Calculated properties

Formula & Space group & System & Method & Remark & Density of states N(E) averaged over approximately E_F ± 0.4 eV [states/eV per atom] \\
\hline
ZrCoSiGe & R3m, #160 & arsenic substituting for silicon, x_As = 25% & r2SCAN & - & 0.491 \\
Ta2Mo2Se7Te & Pm, #6 & neutral selenium-on-molybdenum antisite (next to 6 Se), 24-atom supercell & r²SCAN+rVV10 & - & 0.461 \\
Sr2AgGeSi2 & Fmmm, #69 & neutral interstitial oxygen, 24-atom supercell & HSE06 & doubtful: the average over energy may be far from the value at the Fermi level itself, and can even change the other way & 0.159 \\
SrNi4SbAs2 & P4/mmm, #123 & neutral interstitial oxygen, 32-atom supercell & r²SCAN+rVV10 & - & 0.671 \\
LaRhGa6 & P4/mmm, #123 & neutral interstitial argon, 32-atom supercell & r²SCAN+SOC & - & 0.298 \\
Pt3Cu4Al & R3m, #160 & - & r2SCAN & - & 0.520 \\
ScNi2Au & P4/mmm, #123 & - & vdW-DF3-opt1 & doubtful & 0.387 \\
Y3Ru2In & P4/mmm, #123 & zinc substituting for indium, 1 in every 4 substituted & HSE06 & - & 0.440 \\